crystal & system & method & remark & result \\
\hline
bare W(110) & reaction MoCl5 → MoCl4* + Cl* at a full inhibitor layer of tris(dimethylamino)(methyl)silane (bound by SiMe(NMe2)3 → SiC5H15N2* + C2H6N*; 1.3 per nm²), 1.48 nm² cell & r2SCAN+rVV10 & the inhibitors move aside, over an unknown barrier & reacting Mo···Cl separation at the transition state 3.00 Å; reacting Mo···W separation at the transition state 2.62 Å; reacting Cl···W separation at the transition state 2.55 Å \\
bare Mo(110) & reaction MoO2Cl2 → MoO2Cl* + Cl* at a full inhibitor layer of butylphosphonic acid (bound by BuPO3H2 → PC4H10O3* + ½ H2; 5.9 per nm²), less one molecule per cell,, 1.54 nm² cell & r2SCAN+rVV10 & the reference layer relaxed to a lower form & smaller reactive Mo-Cl separation at the transition state 2.52 Å; longer forming-or-breaking Mo-Cl distance at the TS 2.82 Å; d(Mo–Mo) of the reacting atoms at the TS 2.69 Å \\
bare TiN(100) & reaction MoCl5 → MoCl4* + Cl* at a full inhibitor layer of methanethiol (bound by MeSH → CH3S* + ½ H2; 6.2 per nm²), less one molecule per cell,, 1.78 nm² cell & r2SCAN+rVV10 & - & reacting Mo···Cl separation at the transition state 3.27 Å; reacting Cl···Ti separation at the transition state 2.31 Å \\
pristine C54-TiSi2(001) & reaction MoO2Cl2 → MoO2Cl* + Cl* at a full inhibitor layer of ethanol (bound by EtOH → C2H5O* + H*; 5.1 per nm²), less one molecule per cell,, 1.57 nm² surface unit cell & r2SCAN+rVV10 & an unconfirmed saddle; other bonds change too; the inhibitors move aside, over an unknown barrier; the slab has a lower form & reacting Mo···Cl separation at the transition state 2.88 Å; reacting Mo···Si separation at the transition state 2.49 Å; reacting Cl···Si separation at the transition state 2.51 Å \\
bare Ru(0001) & reaction MoO2Cl2 → MoO2Cl* + Cl* at a full inhibitor layer of butylphosphonic acid (bound by BuPO3H2 → PC4H10O3* + ½ H2; 5.7 per nm²), 1.57 nm² cell & r2SCAN+rVV10 & an inhibitor lifts off the surface, over an unknown barrier; includes a rearrangement of the surface; the inhibitors move aside, over an unknown barrier; the reference layer relaxed to a lower form & reacting Mo···Cl separation at the transition state 3.03 Å; reacting Mo···Ru separation at the transition state 3.19 Å; reacting Cl···Ru separation at the transition state 2.37 Å \\